We ran a collision-limit estimate on CCSD(T)//PBE0-D3(BJ) on the gas-phase reaction TaCl4(OH) → TaCl3(OH) + Cl (remark: not checked against measurements) and found that its log10 of the upper-bound first-order rate constant (s⁻¹) in the high-pressure limit at 200 °C is -23.1, its log10 of the upper-bound first-order rate constant (s⁻¹) in the high-pressure limit at 300 °C is -16.0 and its log10 of the upper-bound first-order rate constant (s⁻¹) in the high-pressure limit at 400 °C is -11.1.
When the gas-phase reaction NbEt5 → NbEt4 + Et is calculated with a collision-limit estimate on ωB97M-V//PBE0-D3(BJ) (remark: not checked against measurements), the log10 of the upper-bound first-order rate constant (s⁻¹) in the high-pressure limit at 200 °C is 2.5, the log10 of the upper-bound first-order rate constant (s⁻¹) in the high-pressure limit at 300 °C is 5.8 and the log10 of the upper-bound first-order rate constant (s⁻¹) in the high-pressure limit at 400 °C is 8.1.
When the gas-phase reaction Ru(Me-amd)2(CO)2 → Ru(Me-amd)(CO)2 + Me-amd (Me-amd: N,N'-dimethylacetamidinato) is calculated with a collision-limit estimate on ωB97M(2)//PBE0-D3(BJ) (remark: not checked against measurements), the log10 of the upper-bound first-order rate constant (s⁻¹) in the high-pressure limit at 200 °C is -14.9, the log10 of the upper-bound first-order rate constant (s⁻¹) in the high-pressure limit at 300 °C is -8.5 and the log10 of the upper-bound first-order rate constant (s⁻¹) in the high-pressure limit at 400 °C is -3.9.
We ran a collision-limit estimate on PBE0-D3(BJ) on the gas-phase reaction Sn(OtBu)2 → Sn(OtBu) + OtBu (remark: not checked against measurements) and found that its log10 of the upper-bound first-order rate constant (s⁻¹) in the high-pressure limit at 200 °C is -16.7, its log10 of the upper-bound first-order rate constant (s⁻¹) in the high-pressure limit at 300 °C is -10.2 and its log10 of the upper-bound first-order rate constant (s⁻¹) in the high-pressure limit at 400 °C is -5.7.
We ran a collision-limit estimate on PBE0-D3(BJ) on the gas-phase reaction SnMe2(OMe)2 → SnMe(OMe)2 + Me (remark: not checked against measurements) and found that its log10 of the upper-bound first-order rate constant (s⁻¹) in the high-pressure limit at 200 °C is -11.6, its log10 of the upper-bound first-order rate constant (s⁻¹) in the high-pressure limit at 300 °C is -6.3 and its log10 of the upper-bound first-order rate constant (s⁻¹) in the high-pressure limit at 400 °C is -2.6.
We ran a collision-limit estimate on ωB97M-V//PBE0-D3(BJ) on the gas-phase reaction CrO2(OEt)2 → CrO2(OEt) + OEt (remark: not checked against measurements; unsure, as CCSD(T) disagrees) and found that its log10 of the upper-bound first-order rate constant (s⁻¹) in the high-pressure limit at 200 °C is -8.9, its log10 of the upper-bound first-order rate constant (s⁻¹) in the high-pressure limit at 300 °C is -3.7 and its log10 of the upper-bound first-order rate constant (s⁻¹) in the high-pressure limit at 400 °C is 0.0.
When the gas-phase reaction AlCl(OH)2 → AlCl(OH) + OH is calculated with a collision-limit estimate on r2SCAN-D4//PBE0-D3(BJ) (remark: not checked against measurements), the log10 of the upper-bound first-order rate constant (s⁻¹) in the high-pressure limit at 200 °C is -38.5, the log10 of the upper-bound first-order rate constant (s⁻¹) in the high-pressure limit at 300 °C is -28.7 and the log10 of the upper-bound first-order rate constant (s⁻¹) in the high-pressure limit at 400 °C is -21.8.
We ran a collision-limit estimate on ωB97M(2)//PBE0-D3(BJ) on the gas-phase reaction [Mg(SiH3)2]2 → 2 Mg(SiH3)2 (remark: not checked against measurements) and found that its log10 of the upper-bound first-order rate constant (s⁻¹) in the high-pressure limit at 200 °C is 9.4, its log10 of the upper-bound first-order rate constant (s⁻¹) in the high-pressure limit at 300 °C is 11.1 and its log10 of the upper-bound first-order rate constant (s⁻¹) in the high-pressure limit at 400 °C is 12.2.
When the gas-phase reaction Sc(OiPr)3 → Sc(OiPr)2 + OiPr is calculated with a collision-limit estimate on CCSD(T)//PBE0-D3(BJ) (remark: not checked against measurements), the log10 of the upper-bound first-order rate constant (s⁻¹) in the high-pressure limit at 200 °C is -36.0, the log10 of the upper-bound first-order rate constant (s⁻¹) in the high-pressure limit at 300 °C is -26.4 and the log10 of the upper-bound first-order rate constant (s⁻¹) in the high-pressure limit at 400 °C is -19.7.
When the gas-phase reaction Zr(allyl)Cl3 → ZrCl3 + allyl is calculated with a collision-limit estimate on CCSD(T)//PBE0-D3(BJ) (remark: not checked against measurements; the program warned about an electronic state), the log10 of the upper-bound first-order rate constant (s⁻¹) in the high-pressure limit at 200 °C is -10.8, the log10 of the upper-bound first-order rate constant (s⁻¹) in the high-pressure limit at 300 °C is -5.7 and the log10 of the upper-bound first-order rate constant (s⁻¹) in the high-pressure limit at 400 °C is -2.1.
When the gas-phase reaction ZrCl4(OMe2) → ZrCl4 + Me2O is calculated with a collision-limit estimate on ωB97M-V//PBE0-D3(BJ) (remark: not checked against measurements), the log10 of the upper-bound first-order rate constant (s⁻¹) in the high-pressure limit at 200 °C is 9.5, the log10 of the upper-bound first-order rate constant (s⁻¹) in the high-pressure limit at 300 °C is 10.9 and the log10 of the upper-bound first-order rate constant (s⁻¹) in the high-pressure limit at 400 °C is 11.9.
When the gas-phase reaction AlF3(thf) → AlF3 + THF (thf: tetrahydrofuran) is calculated with a collision-limit estimate on CCSD(T)//PBE0-D3(BJ) (remark: not checked against measurements), the log10 of the upper-bound first-order rate constant (s⁻¹) in the high-pressure limit at 200 °C is -0.1, the log10 of the upper-bound first-order rate constant (s⁻¹) in the high-pressure limit at 300 °C is 3.0 and the log10 of the upper-bound first-order rate constant (s⁻¹) in the high-pressure limit at 400 °C is 5.2.
We ran a collision-limit estimate on ωB97M(2)//PBE0-D3(BJ) on the gas-phase reaction GaMe2(NEtMe) → GaMe2 + NEtMe (remark: not checked against measurements) and found that its log10 of the upper-bound first-order rate constant (s⁻¹) in the high-pressure limit at 200 °C is -18.1, its log10 of the upper-bound first-order rate constant (s⁻¹) in the high-pressure limit at 300 °C is -11.5 and its log10 of the upper-bound first-order rate constant (s⁻¹) in the high-pressure limit at 400 °C is -6.9.
We ran a collision-limit estimate on r2SCAN-D4//PBE0-D3(BJ) on the gas-phase reaction Si(nPr)(OMe)3 → Si(OMe)3 + nPr (remark: not checked against measurements) and found that its log10 of the upper-bound first-order rate constant (s⁻¹) in the high-pressure limit at 200 °C is -18.9, its log10 of the upper-bound first-order rate constant (s⁻¹) in the high-pressure limit at 300 °C is -12.1 and its log10 of the upper-bound first-order rate constant (s⁻¹) in the high-pressure limit at 400 °C is -7.2.
When the gas-phase reaction MgCp2(NH2Me) → MgCp2 + MeNH2 is calculated with a collision-limit estimate on ωB97M(2)//PBE0-D3(BJ) (remark: not checked against measurements), the log10 of the upper-bound first-order rate constant (s⁻¹) in the high-pressure limit at 200 °C is 12.2 and the log10 of the upper-bound first-order rate constant (s⁻¹) in the high-pressure limit at 300 °C is 13.1.
When the gas-phase reaction TeMe(SMe) → TeMe + SMe is calculated with a collision-limit estimate on ωB97M(2)//PBE0-D3(BJ) (remark: not checked against measurements; spin-orbit coupling is treated only roughly), the log10 of the upper-bound first-order rate constant (s⁻¹) in the high-pressure limit at 200 °C is -5.9, the log10 of the upper-bound first-order rate constant (s⁻¹) in the high-pressure limit at 300 °C is -1.9 and the log10 of the upper-bound first-order rate constant (s⁻¹) in the high-pressure limit at 400 °C is 1.0.
When the gas-phase reaction CuCl(NMe3) → CuCl + NMe3 is calculated with a collision-limit estimate on ωB97M-V//PBE0-D3(BJ) (remark: not checked against measurements; unsure, as CCSD(T) disagrees), the log10 of the upper-bound first-order rate constant (s⁻¹) in the high-pressure limit at 200 °C is -1.2, the log10 of the upper-bound first-order rate constant (s⁻¹) in the high-pressure limit at 300 °C is 2.1 and the log10 of the upper-bound first-order rate constant (s⁻¹) in the high-pressure limit at 400 °C is 4.4.
We ran a collision-limit estimate on ωB97M(2)//PBE0-D3(BJ) on the gas-phase reaction WO2Br2 → WOBr2 + O (remark: not checked against measurements; a ground state's spin is unsure) and found that its log10 of the upper-bound first-order rate constant (s⁻¹) in the high-pressure limit at 200 °C is -57.9, its log10 of the upper-bound first-order rate constant (s⁻¹) in the high-pressure limit at 300 °C is -44.6 and its log10 of the upper-bound first-order rate constant (s⁻¹) in the high-pressure limit at 400 °C is -35.3.
When the gas-phase reaction AlCl(OiPr)2 → Al(OiPr)2 + Cl is calculated with a collision-limit estimate on PBE0-D3(BJ) (remark: not checked against measurements), the log10 of the upper-bound first-order rate constant (s⁻¹) in the high-pressure limit at 200 °C is -36.2, the log10 of the upper-bound first-order rate constant (s⁻¹) in the high-pressure limit at 300 °C is -26.9 and the log10 of the upper-bound first-order rate constant (s⁻¹) in the high-pressure limit at 400 °C is -20.3.
We ran a collision-limit estimate on r2SCAN-D4//PBE0-D3(BJ) on the gas-phase reaction AlBr → Al + Br (remark: not checked against measurements) and found that its log10 of the upper-bound first-order rate constant (s⁻¹) in the high-pressure limit at 200 °C is -33.0, its log10 of the upper-bound first-order rate constant (s⁻¹) in the high-pressure limit at 300 °C is -24.6 and its log10 of the upper-bound first-order rate constant (s⁻¹) in the high-pressure limit at 400 °C is -18.7.
When the gas-phase reaction ZnCl(NC4H8) → ZnCl + NC4H8 (NC4H8: pyrrolidino) is calculated with a collision-limit estimate on r2SCAN-D4//PBE0-D3(BJ) (remark: not checked against measurements), the log10 of the upper-bound first-order rate constant (s⁻¹) in the high-pressure limit at 200 °C is -9.0, the log10 of the upper-bound first-order rate constant (s⁻¹) in the high-pressure limit at 300 °C is -4.2 and the log10 of the upper-bound first-order rate constant (s⁻¹) in the high-pressure limit at 400 °C is -0.8.
We ran a collision-limit estimate on ωB97M-V//PBE0-D3(BJ) on the gas-phase reaction Fe(CO)4(NCMe) → Fe(CO)3(NCMe) + CO (NCMe: acetonitrile) (remark: not checked against measurements; unsure, as CCSD(T) disagrees; a ground state's spin is unsure) and found that its log10 of the upper-bound first-order rate constant (s⁻¹) in the high-pressure limit at 200 °C is 9.4, its log10 of the upper-bound first-order rate constant (s⁻¹) in the high-pressure limit at 300 °C is 11.2 and its log10 of the upper-bound first-order rate constant (s⁻¹) in the high-pressure limit at 400 °C is 12.5.
When the gas-phase reaction MoCl3(NMe2)2 → MoCl3(NMe2) + NMe2 is calculated with a collision-limit estimate on ωB97M-V//PBE0-D3(BJ) (remark: not checked against measurements; unsure, as CCSD(T) disagrees), the log10 of the upper-bound first-order rate constant (s⁻¹) in the high-pressure limit at 200 °C is 0.4, the log10 of the upper-bound first-order rate constant (s⁻¹) in the high-pressure limit at 300 °C is 3.7 and the log10 of the upper-bound first-order rate constant (s⁻¹) in the high-pressure limit at 400 °C is 6.0.
When the gas-phase reaction Ir(hfac)(C2H4)2 → Ir(hfac)(C2H4) + C2H4 (hfac: hexafluoroacetylacetonato) is calculated with a collision-limit estimate on CCSD(T)//PBE0-D3(BJ) (remark: not checked against measurements), the log10 of the upper-bound first-order rate constant (s⁻¹) in the high-pressure limit at 200 °C is -6.9, the log10 of the upper-bound first-order rate constant (s⁻¹) in the high-pressure limit at 300 °C is -2.3 and the log10 of the upper-bound first-order rate constant (s⁻¹) in the high-pressure limit at 400 °C is 0.9.